{"compound": "Rb₄OBr₂(100) surface", "space_group": "I4/mmm", "system": "8.1 Å thick film", "method": "hybrid DFT (HSE06)", "electron affinity [eV]": 1.49}